Within MS1, a neutral oxygen interstitial in magnesium iron oxide (Mg2FeO4) [Fddd, #70] (28-atom cell, from the pure elements) (remark: doubtful: it includes the strain energy of another functional's geometry) is found to have a formation energy of 1.7 eV.

AlTaSeS3 [C2/m, #12] was studied in rev-vdW-DF2, where its electronic density of states near the Fermi level (within about 0.4 eV) equals 0.178 states/eV per atom.

A tin-for-silicon substitution in zinc metasilicate (ZnSiO3) [Ibam, #72] (1 in 12) was studied in AM05 (remark: doubtful: it includes the strain energy of another functional's geometry), where its substitutional energy equals 4.8 eV.

A neutral tantalum vacancy defect in TaPO5 [P4/nmm, #129] (28-atom cell) was studied in GGA-PBEsol (remark: doubtful: differences from other cells or methods may come from unequal k-meshes, smearings or other settings), where its maximum site-projected spin moment equals 1.402 μB.

Within r2SCAN+SOC, neutral mercury on the tellurium site (site 1 of 6) in cadmium mercury telluride (Cd5HgTe6) [P1, #1] (24-atom cell, from the pure elements) (remark: doubtful: it includes the strain energy of another functional's geometry) is found to have a formation energy of 2.7 eV.

Cu2Ag7 intermetallic [P-31m, #162] was studied in HSE, where its calculated energy gap equals 0.0 eV.

Within r2SCAN+D3(BJ)-ATM, Zr2Sn intermetallic [P6_3/mmc, #194] is found to have a cell volume per atom of 22 Å³ per atom.

Within HSEsol, the (11-20) surface of NiAs-type BaO [P63/mmc] (3.7 Å film) is found to have an electron affinity (EA) of 0.6 eV. As measured, BaO (Fm-3m) has an electron affinity of 1.3 eV.

Within r2SCAN+SOC, a (10-10)-oriented surface of YbCdSn intermetallic [P-62m, #189] (19.4 Å film) (remark: doubtful) is found to have an electronic density of states near the Fermi level (within about 0.2 eV) of 4.748 states/eV per atom.

Neutral interstitial helium in Y2RhAl8 intermetallic [P4/mmm, #123] (33-atom cell) was studied in r²SCAN, where its electronic density of states near the Fermi level (within about 0.4 eV) equals 0.265 states/eV per atom.

Within HSE, a lutetium-for-scandium substitution in NaCl-type scandium monoselenide (1 in 16) is found to have a substitutional energy of 0.0 eV.

A (010)-oriented surface of palladium boride (Pd2B) [Pnnm, #58] (7.6 Å film) was studied in SG4, where its WF equals 4.5 eV.